DFT results

Within rev-vdW-DF2//r²SCAN+rVV10, the reaction Hf* + WF6(g) → [1 W in Hf's place, with 2 F adsorbed]* + HfF4(g) at a top Hf atom (originally bonded to 6 O) on pristine monoclinic HfO2(-111) (1.31 nm² cell) (remark: not checked against measurements) is found to have a conversion energy ΔE_conv of -1.53 eV.